Calculated properties

We ran rev-vdW-DF2 on neutral interstitial Si in tetragonal Ca2Pt3ZnSi4 in P-4m2, no. 115 (supercell size: 40 atoms, reference: pure elements) (remark: doubtful: it includes the strain energy of another functional's geometry) and found that its defect formation enthalpy ΔHf is 2.53 eV. When a neutral As vacancy in monoclinic TeAsI in C2/m, no. 12 (cell size N_atoms = 36) is calculated with r²SCAN+D3(BJ)-ATM (remark: doubtful: the moment doesn't fit the electron count, so bands are partly filled on this k-mesh), the cell spin magnetic moment is 0.753 μ_B and the largest atomic spin magnetic moment is 0.313 μ_B. When cubic Hf6In2N in Fm-3m, no. 225 is calculated with LDA, the cell volume per atom is 18.5 Å^3/atom. We ran PBEsol on a Zn atom occupying a Ni lattice site in orthorhombic NiCuSn2 in Pmma, no. 51 (1 out of 8) and found that its electronic density of states near the Fermi level (within about 0.4 eV) is 0.464 states/eV per atom.